DFT results

| Formula | Space group | Case | Method | Surface energy [J/m2] |
|---|---|---|---|---|
| orthorhombic Co2Cu2Pt(110) surface | Immm | t_film = 8.4 Å | DFT (PBEsol) | 1.88 |